A Ti_B center in zinc-blende BN (charge -1, spin 1, about Td symmetry, nucleus: N with 4 B at 1.56 to 1.59 Å, 3.0 Å from the atom with the most spin, mean of 12 alike) was studied in DD-PBE0 on HSE06 geometries (remark: the sign means little, as η is near 1), where its quadrupolar coupling constant C_Q for nitrogen-14 equals 0.22 MHz. Within DD-r2SCAN, W_Hf-V_O in m-HfO2 (O site surrounded by 4 Hf atoms averaging 2.20 Å away, m_tot(q = +2) = 2 μB, m_tot(q = +1) = 1 μB, q = +2 not in its ground-state configuration) (remark: such values missed their lab check) is found to have an emission linewidth at 0 K for electron capture by the +2 charge state of 0.48 eV. Within transition-state theory on ωB97M-V//r2SCAN+rVV10, the reaction O-H* + O-B(OH)2* → (O)2B(OH)* + H2O (condensation; following O-H* + BCl3 → O-BCl2* + HCl and then O-BCl2* + H2O → O-BCl(OH)* + HCl and then O-BCl(OH)* + H2O → O-B(OH)2* + HCl; the grafted B is bonded to one O of the surface) on non-crystalline SiO2 with 4.1 surface OH per nm² (surface cell area 1.45 nm²) (remark: not checked against measurements; one patch of a glass that a learned potential made) is found to have a lg(k/s⁻¹) at 100 °C of 2.1, a lg(k/s⁻¹) at 200 °C of 4.2, a lg(k/s⁻¹) at 300 °C of 5.6 and a lg(k/s⁻¹) at 400 °C of 6.5. Within HSE06 hybrid DFT, C_O-Nb_Zr in m-ZrO2 (charge 0, spin 1/2, on the O site with 4 Zr at a mean 2.21 Å, about C1 symmetry, nucleus: Nb with 6 O at 1.94 to 2.33 Å and 1 C at 2.01 Å, part of the defect, 2.01 Å from the atom with the most spin) (remark: not checked against measurements; this charge is never the stable one) is found to have a ⁹³Nb quadrupolar coupling constant (C_Q) of 95.3 MHz and an electric field gradient asymmetry parameter of 0.81. Within ωB97X-D3(BJ), gaseous Hf(CH3)4 is found to have a dipole moment μ of 0.01 D. Within HSE06 on r2SCAN geometries, an O atom (bonded to 3 Ga; 3.94 Å from the defect) at an O vacancy (charge +2; the missing O was bonded to 3 Ga; nearest metals Ga at 2.0 Å, Ga at 2.1 Å, Ga at 2.2 Å, In at 3.2 Å and Ga at 3.7 Å) in amorphous In-Ga oxide (In:Ga = 1:2) (remark: such values missed their lab check; a learned potential made the glass; includes a lasting rearrangement of the glass) is found to have a ¹⁷O quadrupolar coupling constant C_Q of 5.32 MHz. Within r2SCAN meta-GGA, an O atom (bonded to 1 In, 1 Ga and 2 Zn; 2.90 Å from the defect) at two interstitial H from a split H2 (charge 0; as one H on metal and a hydroxyl; the metals nearest to either H are Zn at 1.7 Å, Zn at 1.8 Å, Ga at 2.3 Å, Zn at 2.5 Å and In at 2.7 Å) in amorphous In-Ga-Zn oxide (In:Ga:Zn = 1:3:6) (remark: such values missed their lab check; a learned potential made the glass) is found to have a ¹⁷O quadrupolar coupling constant C_Q of -2.53 MHz and a quadrupolar asymmetry parameter η_Q of 0.87. Within r2SCAN meta-GGA, an As vacancy near the interface of Al2O3 on As-terminated GaAs(001) (9.4 Å into the GaAs from interface 1, the upper As-terminated (001) face of GaAs against Al2O3, at a site bonded to 4 Ga, Fermi level at the VBM of GaAs, against grey As) (remark: one site in one model; the defect moves or rebonds away from this site; not converged with the cell's size; not checked against measurements) is found to have a formation energy of the -2 charge state of 4.91 eV and a formation energy of the -3 charge state of 5.37 eV. C_O-H_i in monoclinic Ga2O3 (O site surrounded by 3 Ga atoms averaging 1.91 Å away, m_tot(q = +3) = 0 μB, m_tot(q = +2) = 1 μB, q = +3 not in its ground-state configuration) was studied in r2SCAN meta-GGA (remark: it has rearranged away from the named sites; one charge is never the lowest (negative U); from an extrapolated curve; such values missed their lab check), where its lattice relaxation energy in charge state +2, starting from the relaxed structure of charge state +3 equals 3.20 eV. a near-interfacial germanium vacancy in a SiO2/Si0.5Ge0.5 heterostructure ((001) orientation, Si0.5Ge0.5 strained to match Si) (6.2 Å within the Si0.5Ge0.5 at interface 2, 2×Ge + 2×Si bonds at the site, E_F = VBM(Si0.5Ge0.5), referenced to Ge) was studied in HISS (remark: one site in one model; not converged with the cell's size; not checked against measurements), where its formation energy of the +1 charge state equals 4.01 eV, its formation energy of the -1 charge state equals 4.35 eV and its formation energy of the -2 charge state equals 5.05 eV. MoO2I2* dissociation to MoO2I* + I* on O/Mo(321) with 10.8 O atoms/nm² (1.11 nm² surface supercell) was studied in harmonic transition-state theory on rev-vdW-DF2 (remark: this method missed its lab check on clean surfaces' barriers; the layer rearranges into a higher form than its reference, and a lower one may exist; may be too fast, as any rise to the separated fragments isn't counted), where its log₁₀ of the reaction probability per gas-surface collision at 300 °C, without blocking by the layer equals 0.0. Within r2SCAN+rVV10, a vacuum-separated Hf0.5Zr0.5O2 (011) slab containing 8 cation planes and constructed from the non-centrosymmetric orthorhombic structure (space group Pca2_1) (c as the polar axis, Hf layers alternating with Zr layers, 37 Å² surface cell with 4 H2O added to each side and 1 H⁺ removed from the positive side and placed on the negative side) (remark: not checked against measurements) is found to have a d_avg(OH–cation) for 3-fold coordination at the positive polar surface of 2.25 Å, a Bader charge averaged over OH species bonded to 3 cations at the surface with positive bound charge of -0.68 e and an average Bader charge of H2O coordinated to 1 cation on the positively polarized surface of -0.02 e. a shorted capacitor of tetragonal (P4mm) PbZr0.5Ti0.5O3 (001) between Rh(001) electrodes (17 cation planes thick, ending in (Zr,Ti)O2, ordered alloy, fcc Rh strained to fit the film, abrupt single-domain model) was studied in r2SCAN+rVV10 (remark: not checked against measurements), where its lower principal misfit strain in the electrode fitted to the film (+ tensile, − compressive) equals -6.0 % and its first principal strain ε_1 of the electrode lattice-matched to the film (tension positive) equals -6.0 %. Within r2SCAN meta-GGA, In-site-doped In2O3 (Ia-3) with [Hf]/([Hf] + [In]) = 1.56% (4.8×10²⁰ cm⁻³) (neutral dopant in a periodic supercell, site coordinated by 6 O, undoped r2SCAN lattice parameters, site symmetry 2, without SOC) (remark: not checked against measurements; another form is close in energy, and other methods may prefer it) is found to have a free electrons per dopant of 1. Within PBEsol on r2SCAN geometries, the recoil ejection of O from the surface of fluorinated α-Al2O3 (0001) with terminal and bridging F coverages of 5.1 and 5.1 nm⁻² (outward normal impulse on the oxygen atom, bound to the surface via 3 aluminum neighbors and recessed 2.37 Å from the highest atom, 1.37 nm² simulation cell at 0 K) (remark: not checked against measurements) is found to have an unrelaxed removal energy of neutral O (all atoms fixed) of 10.09 eV. Within DD-PBE0 on HSE06 geometries, a Hg_Si center in zinc-blende SiGe (an ordered alloy, charge -1, spin 1/2, about Cs symmetry, nucleus: Ge with 3 Si at 2.37 to 2.38 Å and 1 Hg at 2.63 Å, with the most spin) (remark: sensitive to the k-mesh; the isotropic part lacks core polarization) is found to have an isotropic hyperfine coupling A_iso of the ⁷³Ge nucleus of -34.6 MHz and a ⁷³Ge anisotropic hf coupling A_aniso (A∥ = A_iso + 2A_aniso) of -13.7 MHz.